First-principles data

crystal	system	functional	work function φ [eV]	expt.
t-tellurium	(0001)-oriented surface, 4.0 Å thick film	HSE06	4.31	Te (hexagonal, P3121): work function 4.95 eV